{"compound": "reaction Ni(CH2CHCH2)* → Ni* + CH2CHCH2* on Al/Ni-terminated NiAl(110)", "method": "rev-vdW-DF2", "transition-state Ni–C bond length for the bond being broken [Å]": 2.40, "rigid-slab imaginary frequency at the first-order saddle point, given as a positive number [cm-1]": 102, "q_ads(TS), net Bader charge [e]": -1.11, "zero-point vibrational energy correction to the forward reaction barrier [eV]": -0.06}
{"compound": "Ni(cyclo-CCHCHCHCH)* → Ni* + cyclo-CCHCHCHCH* on Ni(111)", "method": "rev-vdW-DF2", "remark": "the saddle has no imaginary mode on a rigid slab", "transition-state Ni–C bond length for the bond being broken [Å]": 3.09, "q_ads(TS), net Bader charge [e]": -0.43, "zero-point vibrational energy correction to the forward reaction barrier [eV]": -0.03}